Computed values

* Sn2GeC (Pmm2, no. 25): PBE ρ 6.067 g/cm^3, mean nearest-neighbour distance 2.263 Å, a 3.328 Å, unit cell dimension b 4.336 Å, cell length c 6.108 Å, average C-site bond length (4 nearest neighbors) 2.174 Å